C$_{10}$H$_{10}$I$_{4}$N$_{2}$Zn (P2$_{1}$/c)
functional: HSE06+D3(BJ)
remark: doubtful: the cell isn't fully relaxed
computed E$_{g}$^dir: 2.125 eV
m$_{h}$* (harmonic average over directions): 6.024 mₑ

MgCdZn2Se4 (I-42m)
functional: r²SCAN
computed E$_{g}$^dir: 1.919 eV

Cu$_{2}$InGaTe$_{4}$ (I$\bar{4}$2m)
functional: HSE06
remark: doubtful: it includes the strain energy of another functional's geometry
E$_{form}$: -0.42 eV/atom

antifluorite rubidium oxide
functional: HSE06
computed band gap: 2.64 eV